Calculated properties

At the r2SCAN meta-GGA level, a free-standing 2D crystal of WSSe (P3̄m1, #164) (1-layer slab) (remark: doubtful) shows an electron effective mass m* of 0.36 m_0.
At the r2SCAN meta-GGA level, Cd₂Al₄S₇O (R3m, #160) shows an electron effective mass m* of 0.27 m_0.
According to GGA-PBE, Li4ZnCd3P4 (P-43m) has an electron effective mass m* of 0.09 m_0.
At the PBE+D3(BJ) level, a free-standing 2D crystal of ordered GaTeCl₀.₅I₀.₅ (P2/m, #10) (2-layer stack) (remark: doubtful) shows an electron effective mass m* of 0.47 m_0.
According to vdW-DF-cx, TiBr₃Cl (P2, #3) (remark: doubtful) has an electron effective mass m* of 2.42 m_0.
At the GGA-PBE level, HfSn3Se3S5 (Cm) shows an electron effective mass m* of 0.62 m_0.
At the GGA-PBE level, scandium orthoaluminate (R3c, #161) (remark: doubtful) shows an electron effective mass m* of 2.86 m_0.
According to GLLB-SC, ordered MoS₀.₅Se₁.₅ (P2₁/m, #11) (remark: doubtful) has an electron effective mass m* of 0.58 m_0.
At the DFT-LDA level, ordered In₀.₂₅Ga₀.₇₅N (Cm, #8) shows an electron effective mass m* of 0.12 m_0.
According to PBE+D3(BJ), Ga2TeSe (P3m1) has an electron effective mass m* of 0.08 m_0.
According to r2SCAN meta-GGA, ordered Ga₀.₂₅Al₀.₇₅Sb₀.₇₅As₀.₂₅ (Pm, #6) has an electron effective mass m* of 0.19 m_0.
At the GGA-PBEsol level, Y₃NbO₇ (Cmcm, #63) (remark: doubtful) shows an electron effective mass m* of 1.98 m_0.
At the GGA-PBEsol level, ordered Sc₀.₆Al₀.₂In₀.₂N (Imm2, #44) shows an electron effective mass m* of 0.31 m_0.
According to DFT-LDA, Sr3ZrTi2O9 (Cmmm) has an electron effective mass m* of 0.57 m_0.
According to GGA-PBE, LaY3Zr4O14 (R-3m) has an electron effective mass m* of 0.76 m_0.
At the r2SCAN meta-GGA level, a free-standing 2D crystal of ordered AlTe₀.₅S₀.₅ shows an electron effective mass m* of 0.46 m_0.
According to GGA-PBE, ordered InBr₀.₇₅Cl₀.₂₅ (Cm, #8) has an electron effective mass m* of 0.27 m_0.
According to r2SCAN meta-GGA, Cs₃Rb₃Cl₃IBr₂ (Cmm2, #35) has an electron effective mass m* of 0.34 m_0.
At the DFT-LDA level, ordered In₀.₅Al₀.₁₂₅Ga₀.₃₇₅S₀.₃₇₅Se₀.₆₂₅ (Pm, #6) shows an electron effective mass m* of 0.11 m_0.
According to GGA-PBE, ordered MgGeAs₁.₅P₀.₅ (C2, #5) has an electron effective mass m* of 0.08 m_0.
According to r2SCAN meta-GGA, In₂AlAs₃ (Pm, #6) has an electron effective mass m* of 0.06 m_0.
At the PBE+rVV10L level, ScInGa₂O₆ (P3̄m1, #164) shows an electron effective mass m* of 0.30 m_0.
At the GGA-PBEsol level, Ca₄As₂Se (P6̄m2, #187) (remark: doubtful) shows an electron effective mass m* of 0.18 m_0.
At the PBE+D3 level, ordered BiSBr₀.₅Cl₀.₅ (Pmn2₁, #31) shows an electron effective mass m* of 0.44 m_0.